RPBE-D3//r2SCAN+rVV10 gives Hf(NEtMe)4 adsorbed on bare α-quartz SiO2(0001), closed by siloxane bridges (coverage 0.70 per nm², intact) (remark: not checked against measurements) an adsorption energy E_ads (negative = exothermic) of -0.80 eV.